Simulation summary

GAM gives Y2Ag2Sn (space group P2/m, no. 10) (remark: doubtful: it relaxed to a cell whose proportions differ from the given one's by over 8%) a calculated band gap of 0.0 eV.

GGA-PBEsol predicts that CaSi2Al2 (space group P4/nmm) has a calculated band gap of 0.0 eV. When CaSi2Al2 (CaSi2Al2 type, P-3m1) is measured, the band gap is 0 eV (a metal, no gap).

GW (G₀W₀@r²SCAN) gives wurtzite BP a calculated band gap of 1.8 eV. Experimentally, BP (F-43m) has a band gap of 2.0 eV (298 K).

HSE gives CsK2Rb2F5 (space group C2/m) a calculated band gap of 7.7 eV.

TM predicts that AgSeO3 (space group P21/m, no. 11) has a calculated band gap of 1.1 eV.

r²SCAN+D3(BJ)-ATM+SOC predicts that BaSrAlGe (space group Amm2, no. 38) has a calculated band gap of 0.0 eV.

DFT-LDA gives ordered Mg0.5Hg0.25Zn0.25Se (space group I-42m, no. 121) a calculated band gap of 1.1 eV.

HSE gives Na2SO4 (space group I-42m) a calculated band gap of 6.7 eV.

PBEsol+DMFT gives SrPbFeTaO6 (space group F-43m) (remark: not the ground state) a calculated band gap of 3.0 eV.

RS-DDH gives K2HgSiS3Se (space group Cm, no. 8) a calculated band gap of 2.4 eV.

HSE predicts that MnNiCu (space group I4mm, no. 107) has a calculated band gap of 0.0 eV.

HSE gives B4P3Sb (space group Amm2, no. 38) (+1.5% [001] uniaxial strain) a calculated band gap of 0.9 eV.

DFT-LDA predicts that ordered In0.2Ga0.8P0.8Sb0.2 (space group R3m, no. 160) (at the lattice parameters of InGa4As4Sb) has a calculated band gap of 0.0 eV.

DFT-LDA predicts that MgLuPdAg (space group F-43m, no. 216) has a calculated band gap of 0.0 eV.

DFT-LDA gives Mg2CuInS4 (space group I-42m, no. 121) a calculated band gap of 1.2 eV.

r²SCAN predicts that ordered ZrS0.5Se0.5Te (space group P3m1, no. 156) (at the lattice parameters of Mo2SSeTe2) has a calculated band gap of 0.0 eV.

HISS gives Mo2AuC (space group P63/mmc, no. 194) a calculated band gap of 0.0 eV.

HSE predicts that ordered Mg0.5Hg0.5SiAs2 (space group I-4, no. 82) has a calculated band gap of 1.5 eV.

DD-r²SCANH gives LaGaO2S (space group P4mm, no. 99) a calculated band gap of 3.4 eV.

N12 predicts that Cu2ZnGeS3Te (space group Cm, no. 8) (strained +3% in shear between [001] and [010]) has a calculated band gap of 0.4 eV.

HSE predicts that Zr6CuGa (space group Pm-3) has a calculated band gap of 0.0 eV.

GGA-PBEsol predicts that CuInAl4O8 (space group F-43m) has a calculated band gap of 0.0 eV.

GGA-PBEsol gives MgZn4S3Te2 (space group Imm2) (+1% uniaxial strain along [100]) a calculated band gap of 1.0 eV.

MGGAC predicts that Te2As2Se (space group R-3m, no. 166) has a calculated band gap of 1.0 eV. Measurements on Te2As2Se (amorphous) find an optical gap of 1.2 eV (absorption gap extrapolated to 0 K).

vdW-DF-cx predicts that KAgSe (space group P4/nmm, no. 129) (strained +1.8% in shear between [001] and [110]) has a calculated band gap of 0.5 eV.

r²SCAN+D3(BJ)-ATM predicts that Al5NPAs3 (space group Cm, no. 8) has a calculated band gap of 1.0 eV.

evGW0@PBEsol gives orthorhombic perovskite LaYO3 a calculated band gap of 8.0 eV.

HSE predicts that SrAg2Se2 (space group I4/mmm) has a calculated band gap of 1.2 eV.

r²SCAN gives Mn3Cu (space group Pm-3m) (on the lattice of Mn3Pt) a calculated band gap of 0.0 eV.

HSE gives HfAuZn2 (space group Fm-3m, no. 225) a calculated band gap of 0.0 eV.

PBEsol+D3 predicts that In2GaBSbP3 (space group Pmm2, no. 25) has a calculated band gap of 0.3 eV.

DD-RSH-CAM predicts that Fr2ScInI6 (space group Fm-3m, no. 225) (at the lattice parameters of Fr2YInI6) has a calculated band gap of 4.0 eV.